When the (110) surface of LaIrP (I4_1md, tetragonal) (4.4 Å thick) is calculated with r²SCAN+D3(BJ)-ATM (remark: doubtful: it includes the strain energy of another functional's geometry), the surface energy is 1.30 J/m².

We ran DFT (r2SCAN) on the (010) surface of hafnium titanate (P2_12_12, orthorhombic) (5.1 Å thick) and found that its surface energy is 1.31 J/m².

We ran PET-OMAD-S (machine-learned potential) on the (100) surface of In4AlP5 (Imm2) (4.1 Å film) and found that its surface energy is 0.64 J/m².

We ran DFT-PBEsol on the (110) surface of half-Heusler MgPtSb (F-43m, cubic) (11.2 Å thick) (remark: doubtful: it includes the strain energy of another functional's geometry) and found that its surface energy is 1.10 J/m².

We ran PET-MAD-S 1.6 (machine-learned potential) on the (11-20) surface of In2AlP2Sb (P-3m1) (7.6 Å film) and found that its surface energy is 0.32 J/m².

When the (010) surface of Cd5HgS6 (Cm, monoclinic) (6.3 Å thick) is calculated with PET-MAD-S 1.6+D3(BJ) (machine-learned potential), the surface energy is 0.61 J/m².

We ran DFT-PBE on the (11-20) surface of molybdenum phosphide (P-6m2, hexagonal) (6.5 Å thick) and found that its surface energy is 2.33 J/m².

When the (010) surface of TiTa3NbC5 (Imm2) (6.7 Å film) is calculated with DFT-PBE, the surface energy is 1.52 J/m².

When the (001) surface of MoPt2 (Immm, orthorhombic) (12.5 Å thick) is calculated with DFT-PBE, the surface energy is 2.25 J/m².

We ran PET-OMat-S (machine-learned potential) on the (11-20) surface of Cd5S3SeTe (R3m, rhombohedral) (6.4 Å thick) and found that its surface energy is 0.28 J/m².

We ran PET-OMat-S (machine-learned potential) on the (001) surface of zirconium monogermanide (Fm-3m, cubic) (5.4 Å thick) and found that its surface energy is 0.96 J/m².

We ran DFT-PBEsol on the (100) surface of rutile vanadium dioxide (9.1 Å thick) and found that its surface energy is 0.70 J/m².

When the (0001) surface of TaMo4 (R-3m, rhombohedral) (4.6 Å thick) is calculated with EAM (force field), the surface energy is 2.68 J/m².

We ran PET-OMat-S (machine-learned potential) on the (100) surface of FeCoNi (I4mm, tetragonal) (6.1 Å thick) and found that its surface energy is 2.42 J/m².

We ran MACE-MPA-0 (machine-learned potential) on the (11-20) surface of Cd3SeTe2 (P3m1, trigonal) (6.9 Å thick) and found that its surface energy is 0.19 J/m².

We ran DFT-PBE on the (110) surface of Cs2YAgF6 (Fm-3m, cubic) (13.3 Å thick) and found that its surface energy is 0.23 J/m².

When the (010) surface of CoCuSi2 (Pmc21) (17.3 Å film) is calculated with DFT-PBE, the surface energy is 1.58 J/m².

When the (010) surface of TiNbGe2 (Cmmm, orthorhombic) (7.0 Å thick) is calculated with PET-OMAD-S (machine-learned potential), the surface energy is 1.16 J/m².

We ran DFT-PBE on the (010) surface of HZO (Cmmm, orthorhombic) (6.9 Å thick) and found that its surface energy is 0.72 J/m².

When the (11-20) surface of CuPt-ordered In2PAs (R3m, rhombohedral) (6.3 Å thick) is calculated with SevenNet-l3i5 (machine-learned potential), the surface energy is 0.51 J/m².

We ran DFT (r2SCAN) on the (100) surface of Ga3AsSb2 (I-4m2) (6.3 Å film) and found that its surface energy is 0.62 J/m².

We ran MACE-MPA-0 (machine-learned potential) on the (001) surface of CrSb2 (Pnnm) (7.9 Å film) and found that its surface energy is 0.71 J/m².

We ran PET-MAD-S 1.6 (machine-learned potential) on the (001) surface of rutile germania (P4_2/mnm, tetragonal) (4.3 Å thick) and found that its surface energy is 2.47 J/m².

When the (001) surface of W2Mo (I4/mmm) (4.7 Å film) is calculated with DFT-PBEsol, the surface energy is 4.52 J/m².